AlTi₂N₃ (P3̄m1), no spin | r2SCAN | energy of formation -1.76 eV/atom
ZrRh₂Pt (P4/mmm) | r2SCAN | bulk modulus 237 GPa
Sn₂Ge₂Te₃ (R3̄m) | r2SCAN | density 5.74 g/cm³ | energy above competing phases 98 meV/atom | cohesive energy 3.07 eV/atom | states at Fermi level 0.12 per eV per atom
Au₂InSn₂Si₃ (Pmma) | r2SCAN | energy of formation 0.08 eV/atom
Ti₆MnC₆N (R3̄), (32̄1̄2)-oriented surface | r2SCAN | work function 4.16 eV
Sc₁₂Ti₃Fe₅Ni₃Be (R3m) | r2SCAN | energy above competing phases 53 meV/atom | states at Fermi level 0.80 per eV per atom
W₄CrFePtCu (Pbcm) | r2SCAN | net moment 0.10 μB/atom
BaHg₃Fe₂Os₂O₁₂ (Pn3̄) | r2SCAN+rVV10 | volume 11.8 Å³/atom